First-principles data

Within DFT-r2SCAN, CoNi<sub>5</sub> [P4/mmm, #123] is found to have a permittivity at 633 nm (ε1) of -13 and a permittivity at 633 nm (ε2) of 24.
Sr<sub>2</sub>CaLaTe<sub>4</sub> [P2/m, #10] was studied in r2SCAN+rVV10, where its permittivity at 633 nm (ε1) equals 4.6 and its permittivity at 633 nm (ε2) equals 0.55.
SrTaO<sub>3</sub> [Pnma, #62] was studied in DFT-r2SCAN, where its permittivity at 633 nm (ε1) equals -1.8 and its permittivity at 633 nm (ε2) equals 0.41.
Within DFT-r2SCAN, Ba<sub>4</sub>CaCu<sub>3</sub>O<sub>9</sub> [Pm-3n, #223] is found to have a permittivity at 633 nm (ε1) of 2.2 and a permittivity at 633 nm (ε2) of 1.1.
Within DFT-r2SCAN, Ti<sub>3</sub>B<sub>4</sub> [Immm, #71] is found to have a permittivity at 633 nm (ε1) of 7.4 and a permittivity at 633 nm (ε2) of 19.
Within DFT-r2SCAN, Ir2Sn3 [P63/mmc] is found to have a permittivity at 633 nm (ε1) of 1.5 and a permittivity at 633 nm (ε2) of 15.
Within DFT-r2SCAN, Sr4Ni3C5 [C2/m] is found to have a permittivity at 633 nm (ε1) of 5.7 and a permittivity at 633 nm (ε2) of 7.4.
Within r2SCAN+rVV10, SrTi<sub>3</sub>Bi<sub>4</sub> [Fmmm, #69] is found to have a permittivity at 633 nm (ε1) of -0.08 and a permittivity at 633 nm (ε2) of 20.
HfNi<sub>4</sub>Al [F-43m, #216] was studied in DFT-r2SCAN, where its permittivity at 633 nm (ε1) equals -1.3 and its permittivity at 633 nm (ε2) equals 19.
Within DFT-r2SCAN, Sr<sub>2</sub>CuAu<sub>4</sub>Ga<sub>3</sub> [P-4m2, #115] is found to have a permittivity at 633 nm (ε1) of -12 and a permittivity at 633 nm (ε2) of 16.
C15 Au<sub>2</sub>Bi was studied in DFT-r2SCAN, where its permittivity at 633 nm (ε1) equals 5.5 and its permittivity at 633 nm (ε2) equals 22.
Within r2SCAN+rVV10, Sr4Pd [I4/mmm] is found to have a permittivity at 633 nm (ε1) of -8.1 and a permittivity at 633 nm (ε2) of 6.8.
Within DFT-r2SCAN, MgZr<sub>3</sub>C [Cmcm, #63] is found to have a permittivity at 633 nm (ε1) of -2.2 and a permittivity at 633 nm (ε2) of 14.
Within DFT-r2SCAN, CrFe<sub>2</sub>B<sub>4</sub> [Immm, #71] is found to have a permittivity at 633 nm (ε1) of 2.9 and a permittivity at 633 nm (ε2) of 20.
Within DFT-r2SCAN, SrPd<sub>11</sub>Si [C2/m, #12] is found to have a permittivity at 633 nm (ε1) of -5.3 and a permittivity at 633 nm (ε2) of 20.
TiVCP [P-6m2, #187] was studied in DFT-r2SCAN, where its permittivity at 633 nm (ε1) equals 0.55 and its permittivity at 633 nm (ε2) equals 23.
ErCuGe [P6<sub>3</sub>mc, #186] was studied in DFT-r2SCAN, where its permittivity at 633 nm (ε1) equals 7.4 and its permittivity at 633 nm (ε2) equals 44.
Within DFT-r2SCAN, Mg<sub>2</sub>AgSn [P4/mmm, #123] is found to have a permittivity at 633 nm (ε1) of -7.3 and a permittivity at 633 nm (ε2) of 25.
Within DFT-r2SCAN, Ca<sub>2</sub>AgGa<sub>7</sub> [P4mm, #99] is found to have a permittivity at 633 nm (ε1) of -2.6 and a permittivity at 633 nm (ε2) of 31.
TiIr<sub>6</sub>Zn<sub>5</sub> [Immm, #71] was studied in DFT-r2SCAN, where its permittivity at 633 nm (ε1) equals 4.2 and its permittivity at 633 nm (ε2) equals 18.
BaCaNi [P2<sub>1</sub>/m, #11] was studied in r2SCAN+rVV10, where its permittivity at 633 nm (ε1) equals -4.2 and its permittivity at 633 nm (ε2) equals 12.
Ca2Pt3Ga5 [Ibam] was studied in DFT-r2SCAN, where its permittivity at 633 nm (ε1) equals -4.8 and its permittivity at 633 nm (ε2) equals 16.
Within DFT-r2SCAN, BaMg<sub>4</sub>Zn<sub>9</sub> [I4/mcm, #140] is found to have a permittivity at 633 nm (ε1) of -12 and a permittivity at 633 nm (ε2) of 28.
YbNiGa<sub>4</sub> [Cmcm, #63] was studied in DFT-r2SCAN, where its permittivity at 633 nm (ε1) equals -6.0 and its permittivity at 633 nm (ε2) equals 26.